Simulation summary

[optB86b-vdW] InGaBi2O8 (space group P-1) (remark: doubtful: it includes the strain energy of another functional's geometry): formation energy = -1.33 eV per atom